{"compound": "gaseous HfCl4(PMe3)", "system": "name: tetrachloro(trimethylphosphine)hafnium", "method": "binary-encounter-Bethe (BEB) theory on G0W0 levels//ωB97X-D3(BJ)", "remark": "not checked against measurements", "peak electron-impact total ionization cross section (TICS) [Å²]": 31.1, "position of the maximum in the electron ionisation cross-section [eV]": 68}
{"compound": "Si(100)-(2×1), with one F on each dimer atom", "system": "C atom (in C4F5; bonded to 2 C and F) of reacted hexafluorobutadiene (split into C4F5 (on Si) and F (on Si)), coverage 0.85 per nm²", "method": "r2SCAN+rVV10", "remark": "other products may be lower", "minimum C–C bond length [Å]": 1.33, "longest C–C bond length [Å]": 1.45, "bonded C–F distance [Å]": 1.35, "z − z(top heavy atom of the adsorbate-free surface) [Å]": 1.2}